First-principles data

r2SCAN predicts that ZnPd2In (space group Fm-3m) has a lowest optical phonon at the zone centre (negative if imaginary) of 113.5 cm⁻¹.
GFN1-xTB (tight binding) predicts that W2ZrMoS8 (space group P3m1) (on the lattice of W2TiMoS8) (remark: doubtful: it relaxed to a cell whose proportions differ from the given one's by over 8%) has a calculated smallest direct gap of 0.464 eV.
HSE06 predicts that CuAu-ordered GaAlN2 (space group P-4m2) (+2.25% shear strain between [100] and [001]) has a calculated band gap of 4.18 eV.
HSE06 predicts that BaSrCu2Si2 (space group P-3m1) has a volume of 24.3 Å³/atom.
PBEsol predicts that Sr4SbBiO (space group I4mm) has a lowest optical phonon at the zone centre (negative if imaginary) of 57.49 cm⁻¹.
PBEsol+D3(BJ) predicts that trigonal InCuAg4 (space group P3m1) has a density of states within about 0.2 eV of the Fermi level of 0.268 states/eV per atom.
HSE06 predicts that monoclinic Sn5GeSi3C3 (space group Cm) has a density of states within about 0.4 eV of the Fermi level of 0.053 states/eV per atom.
PBEsol gives hexagonal Zn2Sb (space group P6_3/mmc) a volume of 19.6 Å³/atom.
PBEsol predicts that monoclinic HgPb2MgTe4 (space group Pm) has a mean electron effective mass of 0.15 m_e.
r2SCAN gives monoclinic CdMg2Be3Se6 (space group C2) a hole mass (harmonic mean over directions) of 0.451 m_e, a highest zone-centre vibration of the computed cell of 500.2 cm⁻¹ and an energy of mixing from BeMgSe2 and BeCdSe2 in the P-4m2 structure of -0.526 meV/atom.
PET-MAD-S 1.6 (machine-learned potential) gives GaB4N4P (space group R3m) a volume of 8.1 Å³/atom.
PET-OMAD-S (machine-learned potential) predicts that trigonal TiTa2SiC4 (space group P3m1) has a volume of 12.8 Å³/atom.
r2SCAN gives SrAg2S2 (space group P-3m1) a mean electron effective mass of 0.20 m_e.
MACE-MPA-0 (machine-learned potential) predicts that rhombohedral Li4CaP2 (space group R-3m) has a bulk modulus of 47 GPa.
r2SCAN predicts that rhombohedral Zr3ON (space group R32) has a density of states within about 0.2 eV of the Fermi level of 0.406 states/eV per atom.
PBEsol gives rhombohedral Pt2Ti2GeSi (space group R3m) an elastic constant C13 of 113.1 GPa, an elastic constant C33 of 294.1 GPa, an elastic constant C44 of 60.85 GPa, a Poisson's ratio (Hill average) of 0.325, a longitudinal speed of sound in a polycrystal of 5.259 km/s and a transverse speed of sound in a polycrystal of 2.679 km/s.
LAK gives tetragonal RhNiSi4 (space group P4/mmm) (remark: doubtful: it includes the strain energy of another functional's geometry) an energy of mixing from NiSi2 and RhSi2 in the Fm-3m structure of -30.20 meV/atom.
r2SCAN gives rhombohedral Ni3RbCs2H9 (space group R-3m) a density of 4.556 g/cm³, a mean distance to the nearest neighbour of 1.960 Å, a lattice constant a of 5.873 Å, a lattice constant c of 19.64 Å and a mean distance from the Ni site to its 6 nearest neighbours of 1.736 Å.
DD-RSH-CAM gives monoclinic GaCaH5 (space group P2_1) a calculated smallest direct gap of 4.691 eV.
PBEsol predicts that cubic Pd2Na (space group Fd-3m) has a phonon-limited resistivity at 300 K of 9.3 μΩ cm.
PBEsol gives chalcopyrite AlCuSe2 an elastic constant C44 of 40.45 GPa, a highest zone-centre vibration of the computed cell of 359.8 cm⁻¹, a Poisson's ratio (Hill average) of 0.323, a longitudinal speed of sound in a polycrystal of 4.827 km/s, a transverse speed of sound in a polycrystal of 2.469 km/s and an elastic Debye temperature of 296.9 K.
PBEsol+DMFT gives cubic CuPd7 (space group Fm-3m) a calculated band gap of 0.00 eV.
r2SCAN predicts that Cu5In (space group C2/m) (+3% biaxial strain in the (001) plane, other dimensions held) has a calculated band gap of 0.00 eV.
HSE06 predicts that antiperovskite CuMn3N (remark: not the ground state; without LO-TO splitting) has a highest zone-center phonon frequency of 626 cm-1.